Calculations on RhCl(CO)2* → RhCl(CO)* + CO* on Rh(211) precovered with 3.7 Si atoms/nm² (1.07 nm² of surface per periodic cell) with optB88-vdW//rev-vdW-DF2 (remark: the same calculation in rev-vdW-DF2 missed its lab check on clean surfaces' barriers; the clean surface's value is doubtful) yield a transition-state energy relative to that on the clean surface, both referenced to the gas phase of -0.06 eV.
With optB88-vdW//rev-vdW-DF2, we obtain for the reaction Ru(cymene)(chd)* → Ru(cyclo[CH2CHCHCHCHCH])(cymene)* + H* on Ru(10-15) precovered with 5.9 CO per nm² (1.69 nm² cell, chd: 1,3-cyclohexadiene, cymene: p-cymene) (remark: the same calculation in rev-vdW-DF2 missed its lab check on clean surfaces' barriers; the barrier may be too high, as the path starts above the reactants' lowest state) a transition-state energy relative to that on the clean surface, both referenced to the gas phase of 1.75 eV.
Calculations on the reaction Mo((CH3)3CN)2Cl2* + B* → Mo((CH3)3CN)2Cl* + BCl* on Mo(110) precovered with 24.0 B per nm² (1.75 nm² of surface per periodic cell) with optB88-vdW//rev-vdW-DF2 (remark: the same calculation in rev-vdW-DF2 missed its lab check on clean surfaces' barriers; the barrier may be far too high, as the path may not begin at the reactant's lowest pose; the search may have missed a lower arrangement of the layer; the clean surface was searched harder than the layer; the clean surface's cell may differ in width) yield a transition-state energy relative to that on the clean surface, both referenced to the gas phase of 2.88 eV.
With r2SCAN+rVV10//rev-vdW-DF2, we obtain for the breakup of surface-bound Ir(CH2CHCH2)(CO)3 into adsorbed Ir(CH2CHCH2)(CO)2 and CO fragments on the (111) face of iridium already carrying 3.1 CH2CHCH2 per square nanometer (1.61 nm² of surface per periodic cell) (remark: the same calculation in rev-vdW-DF2 missed its lab check on clean surfaces' barriers; the clean surface's value is doubtful; it binds differently on the clean surface) a transition-state energy relative to that on the clean surface, both referenced to the gas phase of 0.88 eV.